According to HSE06 hybrid DFT, a (001)-oriented surface of Fe-Co compound FeCo2 (C2/m) (15.8 Å thin film) has a magnetic moment per atom of 2.3 μB/atom. At the HSE06 hybrid DFT level, the chromium silver zinc selenide Cr4AgZnSe8 (F-43m) shows a magnetic moment per atom of 0.8 μB/atom. According to r2SCAN meta-GGA, a (11-20)-oriented surface of Cr-Rh compound CrRh3 (P-6m2) (6.6 Å thin film) (remark: doubtful) has a magnetic moment per atom of 0.5 μB/atom. At the HSE06 hybrid DFT level, a (10-10)-oriented film of Sc-Co-Al compound Sc2Co3Al (thickness ≈ 9 Å, indices referred to the ordered cell, Ni substituted for the outermost Co) shows a magnetic moment per atom of 0.5 μB/atom. According to DFT (PBEsol), RhNi4 (I4/m) has a magnetic moment per atom of 0.7 μB/atom. According to optPBE-vdW, the (100) surface of Co7Ga3 (C2/m) (11.3 Å film) (remark: doubtful: the cells may differ in a second way, such as a distortion that only some of them made, so their differences needn't come from the stated change) has a magnetic moment per atom of 0.8 μB/atom. According to DFT (PBEsol), a (100)-oriented surface of lanthanum iron aluminum oxide LaFe2AlO6 (Imm2) (8.4 Å thin film) has a magnetic moment per atom of 0.8 μB/atom. At the DFT (PBEsol) level, a (0001)-oriented surface of CoTiO3 (cobalt(II) titanate) (R-3) (13.8 Å thin film) shows a magnetic moment per atom of 0.6 μB/atom. At the HSE06 hybrid DFT level, a (001)-oriented surface of chromium rhodium telluride CrRh2Te4 (C2/m) (17.8 Å thin film) shows a magnetic moment per atom of 0.5 μB/atom. According to TM, the V-Fe-Pt compound V2FePt6 (P-62m) (remark: not the ground state) has a magnetic moment per atom of 0.3 μB/atom. At the r²SCAN+rVV10 level, the (100) surface of WFe2Ni (I-4m2) (3.6 Å film) shows a magnetic moment per atom of 1.4 μB/atom. According to DFT (PBEsol), Ti4CrN4 (I4/m) has a magnetic moment per atom of 0.0 μB/atom.